Simulation summary

N in place of one Rh atom 3.7 Å below the Rh(100) surface, N relaxes off the site; rev-vdW-DF2; z(N) − z(top atoms of clean surface) -3.71 angstrom; off-site displacement of N 1.91 angstrom; shortest d(N–Rh) 1.98 angstrom; Bader charge of the nitrogen atom -0.78 e; largest host-lattice atomic displacement u_max 0.11 angstrom
atomic N on the Si-terminated tetragonal WSi2(112) surface, nitrogen coverage of 1.2 nm⁻², most stable position; rev-vdW-DF2; z(N) − z(top atoms of clean surface) 0.39 angstrom; shortest d(N–Si) 1.73 angstrom; shortest d(N–W) 2.16 angstrom; Bader charge of the nitrogen atom -1.91 e
N substituting for one Al atom at a depth of 2.8 Å in Al-terminated RuAl(100), relaxed N position: off-site; rev-vdW-DF2; z(N) − z(top atoms of clean surface) -4.08 angstrom; off-site displacement of N 1.26 angstrom; shortest d(N–Al) 1.98 angstrom; shortest d(N–Ru) 2.02 angstrom; Bader charge of the nitrogen atom -1.15 e; largest host-lattice atomic displacement u_max 0.26 angstrom
single N-for-Mo substitution 2.4 Å deep in the Si-terminated (10-11) slab of hexagonal MoSi2, relaxed N position: off-site; rev-vdW-DF2 (remark: metastable, as the impurity lies lower away from the site); z(N) − z(top atoms of clean surface) -0.32 angstrom; off-site displacement of N 2.30 angstrom; shortest d(N–Si) 1.78 angstrom; Bader charge of the nitrogen atom -2.08 e; largest host-lattice atomic displacement u_max 1.03 angstrom
interstitial nitrogen just below the iridium (100) surface, N areal density 1.7 nm⁻², energetically preferred site in the top 2.15 Å of the solid; rev-vdW-DF2 (remark: the real surface reconstructs, unlike this one); z(N) − z(top atoms of clean surface) -0.46 angstrom; shortest d(N–Ir) 1.93 angstrom; Bader charge of the nitrogen atom -0.77 e
CoSi(100) slab with one N atom substituted at the Si site 4.4 Å below its Co/Si-terminated surface; rev-vdW-DF2; z(N) − z(top atoms of clean surface) -4.66 angstrom; off-site displacement of N 0.55 angstrom; shortest d(N–Co) 1.85 angstrom; Bader charge of the nitrogen atom -0.82 e; largest host-lattice atomic displacement u_max 0.12 angstrom
transition state for diffusion of N into the stepped Mo(321) surface, 1.8 × 10¹⁴ N atoms/cm², between the preferred adsorption site and the preferred site up to 2.15 Å below the surface; rev-vdW-DF2; z(N) − z(top atoms of clean surface) -2.28 angstrom; shortest d(N–Mo) 1.93 angstrom; Bader charge of the nitrogen atom -1.32 e